First-principles data

Within PBEsol ΔSCF on r2SCAN+rVV10 geometries, a surface Ta atom (bonded to H and 10 Ta; level with the adsorbate-free surface's top heavy atom; one of 2 alike) beside reacted SiHCl3 (split into ClSi (on Ta), H (on Ta) and 2 × Cl (on Ta)) on adsorbate-free Ta(110) (surface coverage 0.81 nm⁻²) (remark: its lab check passed, but had no case like this; other products may be lower) is found to have a BE(Ta 4f7/2) relative to the Fermi edge with single-line experimental calibration of 21.87 eV and a tantalum 4f7/2 core-electron binding energy shift (ΔCEBE) from the same level in the substrate of 0.30 eV.